Calculated properties

We ran r2SCAN+SOC on In2S2Se (space group Cc) and found that its m_e* is 0.21 m₀. We ran r2SCAN on In2AlN3 (space group P3m1) (-3% (0001) biaxial strain) and found that its lattice strain Δd/d_0 of the (0001) planes is 1.655 %. We ran PET-OMat-S (machine-learned potential) on Ti2CuGe (space group P4/mmm) (-0.5% biaxial strain in the (001) plane) and found that its lowest q = 0 optical phonon frequency ν_opt (minus sign if imaginary) is 125.1 cm⁻¹. We ran PBEsol on ordered Cd0.6Hg0.4S0.8Te0.2 (space group Imm2) (-1.5% (100) biaxial strain) and found that its energy difference ΔE with respect to the unstrained lattice is 2.957 meV/atom and its average in-plane normal stress (+ tensile, − compressive) is -1.191 GPa.